Calculated properties

crystal, symmetry, case, functional, remark, result
gaseous ZrH4, -, name: zirconium tetrahydride, binary-encounter-Bethe (BEB) theory on G0W0 levels//ωB97X-D3(BJ), not checked against measurements, "σ_ion (total, electron impact, 12 eV) 0.361 Å²; σ_ion (total, electron impact, 15 eV) 1.91 Å²; σ_ion (total, electron impact, 20 eV) 3.90 Å²; σ_ion (total, electron impact, 30 eV) 5.95 Å²; σ_ion (total, electron impact, 50 eV) 7.08 Å²; σ_ion (total, electron impact, 70 eV) 7.11 Å²"
monoclinic HfO2, P2_1/c, Si_i, DD-RSH-CAM, -, "nearest-neighbour Si–O distance, charge state -2 1.82 Å"
Ru(acac)2(CO)2* → Ru(CH3C(O)CHC(CH2)O)(acac)(CO)2* + H* on Ru(10-15)/NH (5.9 NH per nm²), -, "1.69 nm² cell, acac: acetylacetonate", optB88-vdW//rev-vdW-DF2, the same calculation in rev-vdW-DF2 missed its lab check on clean surfaces' barriers; the search may have missed a lower arrangement of the layer; it binds differently on the clean surface, "ΔΔE_TS (covered − clean, each vs. gas phase) 1.47 eV"
InAlP2 (P-4m2) with Be on 12.5% of the In sites (1.4×10²¹ cm⁻³), -, "ordered alloy, periodic array of neutral dopants, at the undoped r2SCAN lattice, no spin-orbit coupling", r²SCAN, not checked against measurements, "Fermi level depth below the valence band maximum (undoped host, rigid-band approximation, same hole concentration) 0.297 eV; electronic density of states at EF from the undoped band structure, held rigid with the same number of valence band holes 9.4e+21 per eV per cm³"
germanium interstitial (Ge_i) in the vicinity of the interface between HfO2/SiO2 and Si0.75Ge0.25(001) coherently strained to silicon, -, "0.9 Å into the Si0.75Ge0.25 from interface 4, the lower (001) face of Si0.75Ge0.25 against SiO2, bonded to 3 O at charge +2, bonded to 2 Si at charge -1, Fermi level at the VBM of Si0.75Ge0.25, against Ge", HISS, one site in one model; not checked against measurements, formation energy (q = +1) 2.22 eV; formation energy (q = 0) 2.25 eV; formation energy (q = -1) 4.19 eV
arsenic vacancy (V_As) in the vicinity of the Al2O3/In0.5Ga0.5As(110) interface, -, "site 3.1 Å inside In0.5Ga0.5As from interface 1, where the upper (110) face of In0.5Ga0.5As meets Al2O3, with 2 Ga and 2 In nearest neighbours", HSE, one site in one model; one charge is only metastable; not converged with the cell's size; this method missed its lab check; includes rebonding, "mass-weighted atomic displacement on charge capture or emission, ΔQ (+3/+1) 27.3 amu^½ Å"
gas-phase ligand exchange between TaF5 and In(CH3)3 to form Ta(CH3)F4 and In(CH3)2F, -, -, PW6B95-D3(BJ)//ωB97X-D3(BJ), not checked against measurements, 298 K enthalpy of the transition structure for elementary step 2 of 2 on the singlet PES relative to infinitely separated reactants -61.6 kJ/mol
amorphous GaZnO_x (Ga/Zn = 1/2), -, "O atom (bonded to 1 Ga and 2 Zn at 1.83 to 1.90 Å), defect-free quenched configuration #6", LAK on r2SCAN geometries, such values missed their lab check; a learned potential made the glass, ¹⁷O NMR quadrupolar coupling parameter C_Q 4.03 MHz